Calculated properties

When a free-standing (112) film of 8 cation layers cut from tetragonal (P42/nmc) HfO2 (indexed on a 3.6 × 3.6 × 5.2 Å cell, 2×1 cell, bare) is calculated with LDA on r2SCAN+rVV10 geometries (remark: not checked against measurements), the E<sub>rel</sub> of the parent crystal (reference: bulk monoclinic P21/c) is 114.6 meV per cation.